{"formula": "adsorbate-free GaP(110)", "case": "neutral Be atom on Ga's site, 1.25 nm² cell", "xc": "r2SCAN+rVV10", "net atomic charge of Be from Bader analysis, top layer [e]": 1.61, "second-layer Be Bader charge [e]": 1.60, "q_Bader(Be), third atomic layer [e]": 1.61, "beryllium Bader charge, fourth atomic layer [e]": 1.61, "Bader atomic charge of Be in layer 6 [e]": 1.61}